Compound, Symmetry, System, Theory, Remark, Result
hexagonal La2O3, P-3m1, "Hf on La's site next to N on O's site, in its lowest form at each charge", DFT-HSE06, an unsure charge correction; its two charges lie on unlike sites or axes; not checked against measurements, pressure coefficient of the (+3/0) charge transition level with respect to the valence band edge -13 meV/GPa; ∂(E_CBM − ε(+3/0))/∂P 18 meV/GPa
quartz (SiO2), P3_221, "O–Zr defect pair (O_i–Zr_Si), global-minimum configuration found for each charge state", DFT-r2SCAN, depends on the cell's size; not checked against measurements, pressure coefficient of the (-1/-2) charge transition level with respect to the valence band edge 40 meV/GPa; ∂(E_CBM − ε(-1/-2))/∂P 53 meV/GPa
rhombohedral AlLaO3, -, "Mg–F defect pair (Mg_Al–F_O), global-minimum configuration found for each charge state", DD-r2SCAN, "rough, as the host's stress is far from linear; not checked against measurements", pressure coefficient of the (+2/+1) charge transition level with respect to the valence band edge -10 meV/GPa; ∂(E_CBM − ε(+2/+1))/∂P 1 meV/GPa